1. Na/Y co-doped rocksalt ZnO with 8.33% Na and 8.33% Y on the cation sites, zero pressure, one Zn40Na4Y4O48 SQS: HSE06 on r²SCAN+rVV10 geometries (remark: not checked against measurements) highest filled level relative to the wurtzite phase's (aligned at the anions) -0.15 eV, lowest empty level relative to the wurtzite phase's (aligned at the anions) 0.33 eV
2. vacancy-compensated P42/nmc ZrO2 with 6.25 cation% Al and 1.56% of the O sites empty (dopants filling adjacent cation layers in sequence, layer normal along c of the polar phase), relaxed lattice, Zr30Al2O63 simulation cell: r²SCAN+rVV10 (remark: this method missed its lab check) mean static permittivity (at fixed strain) 40.3, lowest principal static permittivity (at fixed strain) 19.6, middle principal static permittivity (at fixed strain) 47.6, highest principal static permittivity (at fixed strain) 53.7
3. reactant complex of the gas-phase abstraction ScCp2Cl + SiH3 → ScCp2 + SiH3Cl, in the doublet electronic state: PBE0-D3(BJ)//ωB97X-D3(BJ) (remark: not checked against measurements) enthalpy at 298 K relative to the separated reactants -49.1 kJ/mol
4. bare Al(111) surface, band of the antisymmetric deformation of CH3 bonded to N (mixed with the umbrella of CH3 bonded to N; 15 modes per cell) at the reacting site after the step Hf(NMe2)4 → Hf(NMe2)3* + NMe2*, cell area 1.1 nm²: rev-vdW-DF2 (remark: such values missed their lab check in r2SCAN+rVV10; the product may have lower forms) harmonic wavenumber (intensity-weighted mean) 1436 cm-1
5. wurtzite AlN (P63mc), Li on Al's site next to Li on Al's site, charge -1, spin 1/2, about C1 symmetry: DD-PBE0 on HSE06 geometries (remark: the ground state is unsure) net spin on all the Al atoms 0.04 electrons, net spin on all the Li atoms 0.05 electrons, net spin on all the N atoms 0.91 electrons
6. the aqueous cleavage of the Si-Si bond of Si(SiH3)2F-SiH3 (a cluster model of silicon) by HF with H3O⁺, 3 further explicit waters, etchant at 1 mol/L, its parts already together, associative path: ωB97M-V/SMD//B3LYP-D4 (remark: this method missed its lab check) electronic energy of the reactant complex relative to the separated reactants -21.7 kJ/mol, electronic energy of the first transition state relative to the separated reactants (Si-F forms and 2 H transfers) -12.3 kJ/mol, electronic energy of the intermediate relative to the separated reactants (adduct) -17.3 kJ/mol, electronic energy of the second transition state relative to the separated reactants (Si-Si breaks and 3 H transfers) 63.4 kJ/mol, electronic energy of the product complex relative to the separated reactants -131.4 kJ/mol
7. gas-phase dissociative electron attachment e⁻ + B(iPr)3 → B(iPr)2⁻ + iPr: B2GP-PLYP-D3(BJ)//ωB97X-D3(BJ) (remark: not checked against measurements) thermochemical threshold energy at 0 K 3.86 eV
8. amorphous In-Zn oxide (In:Zn = 1:5), O atom (neighbours Zn at 1.94 Å (which has 4 O), Zn at 2.04 Å (4 O), Zn at 2.05 Å (5 O), In at 2.06 Å (5 O)), defect-free, quenched sample 4, 1 eV broadening, energy scale calibrated to ZnO's measured peak: r²SCAN with half a core hole (remark: such values missed their lab check; a learned potential made the glass) onset of the O K-edge absorption (where the cross-section reaches 0.25 Mb) 531.38 eV, centroid of the O K-edge absorption (over 528 to 548 eV) 538.80 eV, peak energy of the O K-edge absorption (1st of 4 peaks) 532.9 eV, peak energy of the O K-edge absorption (2nd of 4 peaks) 535.3 eV, peak energy of the O K-edge absorption (3rd of 4 peaks) 537.9 eV, peak energy of the O K-edge absorption (4th of 4 peaks) 541.2 eV
9. hydroxylated (101) face of α-cristobalite SiO2 with 4.9 OH nm⁻² present as single silanols, band of the antisymmetric N-C stretch of CH3 bonded to N (mixed with the rock of CH3 bonded to C; 2 modes per cell) at the reacting site after the step O-H* + Mo(NtBu)2(NMe2)2 → O-Mo(NtBu)2(NMe2)* + HNMe2, cell area 1.6 nm²: GGA-PBEsol (remark: not checked against measurements; the product may have lower forms) infrared intensity (per cell, field normal to the surface) 0.2 km/mol
10. reaction Ir(acac)(CO)2* → Ir(acac)(CO)* + CO* on Ir(211) precovered with 7.7 CO per nm², 1.82 nm² cell, acac: acetylacetonate: harmonic transition-state theory on optB88-vdW//rev-vdW-DF2 (remark: the same calculation in rev-vdW-DF2 missed its lab check on clean surfaces' barriers; an adsorbed state may be short-lived; it may split as it lands; may be too fast, as any rise to the separated fragments isn't counted) log10 of the forward rate constant in s⁻¹ (200 °C) 12.5, log10 of the forward rate constant in s⁻¹ (300 °C) 12.7, log10 of the forward rate constant in s⁻¹ (400 °C) 12.7
11. Cl diffusion along the Σ11 (113)[1-10] symmetric tilt grain boundary in bcc Mo: RPBE (remark: the same calculation in r2SCAN missed its lab check) segregation energy from its most stable site in bulk Mo (negative if bound) -2.20 eV
12. RuH2(PF3)* fragmentation step giving RuH2* + PF3* on a RuAl(110) slab with an Al/Ru mixed termination: harmonic transition-state theory on rev-vdW-DF2 (remark: this method missed its lab check on barriers; a ligand is bound by another atom than usual; the saddle has no imaginary mode on a rigid slab) log10 of the forward rate constant in s⁻¹ (200 °C) 11.9, log10 of the forward rate constant in s⁻¹ (300 °C) 12.1, log10 of the forward rate constant in s⁻¹ (400 °C) 12.2
13. amorphous Ga-Zn-O with Ga:Zn = 2:1, O atom (neighbours Ga at 1.87 Å (which has 5 O), Zn at 1.89 Å (4 O), Zn at 1.91 Å (4 O)), defect-free, melt-quenched sample 5, broadened by 1 eV, energy scale aligned to the experimental peak of ZnO: r²SCAN with a full core hole (remark: such values missed their lab check; a learned potential made the glass) onset of the O K-edge absorption (where the cross-section reaches 0.25 Mb) 532.18 eV, centroid of the O K-edge absorption (over 528 to 548 eV) 538.81 eV, peak energy of the O K-edge absorption (1st of 5 peaks) 534.1 eV, peak energy of the O K-edge absorption (2nd of 5 peaks) 537.3 eV, peak energy of the O K-edge absorption (3rd of 5 peaks) 542.7 eV, peak energy of the O K-edge absorption (4th of 5 peaks) 545.0 eV
14. regular Hf-O bond near the interface of an orthorhombic Hf0.5Zr0.5O2(100) film on amorphous SiO2, 0.2 Å into the orthorhombic Hf0.5Zr0.5O2 from interface 1, total charge 0, reaction: among the atoms of Hf-O + HF, a step that breaks Zr-O, Hf-O, Hf-O, Hf-O, Si-O and F-H and forms Zr-O, Hf-O, Hf-O, Si-F and O-H: HISS (remark: one path at one site in one model; a more direct path may be much lower; an end point may not be fully relaxed; not checked against measurements) forward barrier 1.61 eV
15. otherwise H-terminated diamond (111) surface, reaction H(g) + SiH2Cl* → SiH2* + HCl(g) (abstraction by a radical) at a surface C atom, H on an adjacent C, 0.88 nm² surface cell: r²SCAN+rVV10 zero-point correction to the activation barrier (from the adsorbed state) 0.00 eV, zero-point correction to the transition-state energy (relative to the separated reactants) 0.02 eV, zero-point correction to the adsorption energy before reaction 0.02 eV, zero-point correction to the reaction energy (from the separated reactants to the separated products) 0.08 eV
16. interstitial H near the interface of Al2O3 on cation-terminated In0.5Ga0.5As(001), 7.3 Å into the In0.5Ga0.5As from interface 1, the upper cation-terminated (001) face of In0.5Ga0.5As against Al2O3, bonded to 1 As at charge +1, bonded to 1 Ga at charge -1: HSE (remark: one site in one model; shallow levels aren't counted) stable charge across the gap of In0.5Ga0.5As 1 e
17. Sn_2 on ML 1T-HfS2, most favorable lying-down configuration: r²SCAN+rVV10 shortest Sn-Sn distance within the cluster 2.96 Å, shortest distance to a surface S atom 2.57 Å, net Bader charge on the cluster 0.89 e, net Hirshfeld spin moment on the cluster 0.6 μB, adhesion energy against the free cluster frozen in this shape (positive if bound) 1.73 eV
18. a single Pd adatom on bare wurtzite ZnO(10-10): rev-vdW-DF2 (remark: the same calculation in r2SCAN+rVV10 missed its lab check on barriers) hopping diffusion barrier in the easiest direction 0.313 eV, hopping diffusion barrier in the second easiest direction 0.579 eV
19. Cu (Fm-3m, #225), (100) cleavage with S replacing Cu atoms at the fracture plane, 3.92 S atoms/nm² (1 per 4 primitive in-plane cells), charge-neutral supercell, cleavage plane between atomic layers 1.79 Å apart, S in the crystal prior to cleavage: r²SCAN Bader charge of S -0.72 e, shortest S-Cu distance 2.527 Å
20. hexagonal GeO2, (Y_{Ge} + Si_{Ge}) complex, charge -1, C1 symmetry, local vibrational mode: the 5th highest of 7, in a phonon gap: r²SCAN (remark: its lab check passed, but had no case like this; the structure may be metastable in r2SCAN) harmonic wavenumber 410 cm-1, harmonic wavenumber (³⁰Si in place of ²⁸Si at the defect's Si) 408 cm-1
21. aqueous reaction H2O + Ge(OH)(OGeOH) → Ge(OH)2 + Ge(OH)2, undissociated species, c = 1 mol/L, pure H2O as implicit solvent only: DLPNO-CCSD(T)/CBS//B3LYP-D4 plus ωB97M-V/SMD solvation (remark: checked against only a few measurements) Gibbs energy of reaction at 25 °C -3.5 kJ/mol
22. Al(CH3CH(CH2)CH3)F_ads → Al(CH3CH(CH2)CH3)_ads + F_ads on NiAl(100) (Al termination): harmonic transition-state theory on RPBE//rev-vdW-DF2 log10 of the forward rate constant in s⁻¹ (200 °C) 9.4, log10 of the forward rate constant in s⁻¹ (300 °C) 10.0, log10 of the forward rate constant in s⁻¹ (400 °C) 10.4, log10 of the backward rate constant in s⁻¹ (300 °C, per site at unit coverages) 5.0
23. transition state for the protolysis reaction PtCl2(CO)2 + CH3C(O)OH → Pt(CH3C(O)O)Cl(CO)2 + HCl in the gas phase, step 2 of 2 on the singlet surface: ωB97X-D3(BJ) Pt-Cl distance (bond that the reaction breaks) 3.10 Å, Pt-Cl Mayer bond order (bond that the reaction breaks) 0.20, H-O distance (bond that the reaction breaks) 1.24 Å, H-O Mayer bond order (bond that the reaction breaks) 0.41, Pt-O distance (bond that the reaction forms) 2.02 Å, Pt-O Mayer bond order (bond that the reaction forms) 0.53
24. ordered Hf0.5Zr0.5O2 (Pc, #7), W_{Hf}, ferroelectric orthorhombic phase with alternating (001) planes of Hf and Zr, q = +1, S = 1/2, near-C1 symmetry: r²SCAN on HSE06 geometries net spin on all the Hf atoms 0.01 electrons, net spin on all the O atoms 0.22 electrons, net spin on all the W atoms 0.73 electrons, net spin on all the Zr atoms 0.04 electrons
25. dissociative ionization of gaseous Cr(C2H4)(CO)4 to Cr(CO)4⁺ + C2H4 + 2e⁻ by electron impact: ωB97M-V//ωB97X-D3(BJ) (remark: not checked against measurements; far from the other functionals; a ground state's spin is unsure) thermochemical threshold energy at 0 K 7.58 eV
26. Ir(CH2CHCH2)* on Si-terminated IrSi(011) (b < a < c) at a preadsorbed Si coverage of 15.3 nm⁻², surface cell area 1.57 nm²: rev-vdW-DF2 (remark: the surface itself rearranges; an adsorbed state may be short-lived; the layer is metastable) shortest bond from adsorbate Ir to surface Si 2.42 Å, shortest bond from adsorbate Ir to surface Ir 2.93 Å, shortest bond from adsorbate C to surface Si 1.92 Å, longest C-H bond length within the adsorbate 1.10 Å, longest Ir-C bond length within the adsorbate 2.40 Å, longest C-C bond length within the adsorbate 1.50 Å
27. WN (Pm-3m, #221), antimony impurity atoms dissolved, chemical potentials bounded by the elemental phases or spontaneous vacancy formation, competing compounds not considered: optB86b-vdW on r²SCAN geometries (remark: not checked against measurements) equilibrium activation energy of diffusion as an interstitial, from its most stable site (W-rich) 4.91 eV, equilibrium activation energy of diffusion as an interstitial, from its most stable site (N-rich) 5.99 eV
28. ferroelectric Pca2_1 Hf0.5Zr0.5O2(001) film sandwiched between Ti-terminated TiN(111) electrodes under short-circuit conditions, 8 cation planes thick, ordered alloy, rock-salt TiN strained to fit the film, single domain, polarization counted from cubic fluorite, with Sn in place of all the outermost cations at its top interface: r²SCAN+rVV10 (remark: not checked against measurements; an interface reacted; such voltages were far off in lab checks, mostly with the wrong sign) built-in voltage (top electron barrier minus bottom, at zero displacement field) 1.61 V
29. reaction 2 Ni(acac)2(g) + 7 Al(C2H5)3(g) → Ni2Al3(s) + 4 Al(C2H5)2(acac)(g) + 13 C2H4(g) + 13/2 H2(g), acac: acetylacetonate: RPBE//rev-vdW-DF2 (remark: this method missed its lab check, putting depositions too far uphill) electronic reaction energy -1.00 eV, reaction free energy with each gas at 1 bar (200 °C) -11.25 eV, reaction free energy with each gas at 1 bar (300 °C) -13.03 eV, reaction free energy with each gas at 1 bar (400 °C) -14.79 eV
30. bare bixbyite In2O3(111), etch step (*Cl)2(*O)2(*OH)InCl → the surface without it + InCl3(g) (InCl3 leaving; once the site has reacted with 3 HCl), 1.78 nm² cell: RPBE//r²SCAN+rVV10 (remark: not checked against measurements; a higher saddle may lie on the way; it's only for a move to another site; other bonds change too; the saddle covers only part of the step; the saddle may be that of another motion) activation barrier 0.41 eV, reverse barrier (from the adsorbed products) 1.29 eV, overall barrier (largest rise from any state to a later one, desorption included) 1.26 eV
31. amorphous phase of In-Ga-Zn-O with 1:3:2 cation stoichiometry, Zn atom (bonded to 4 O at 1.97 to 2.19 Å), undefected host, quenched structure no. 8: r²SCAN with semicore states (remark: such values missed their lab check; a learned potential made the glass) quadrupole coupling C_Q of ⁶⁷Zn 26.3 MHz
32. zinc-blende BP (F-43m, #216), Ti_{i}, defect charge +1, spin moment 3 μ_B, concentration 1·10²⁰ cm⁻³, RTA solution at T = 300 K, neglecting scattering by free electrons and holes: PBEsol (partly with r²SCAN force constants) + T-matrix and Boltzmann transport (remark: the same calculation in r2SCAN missed its lab check on dopants that give free carriers; leaves out scattering by the defect's spin or reorientation) phonon frequency (below which 50% of the heat is carried) 3.2 THz, phonon mean free path (below which 50% of the heat is carried) 890 nm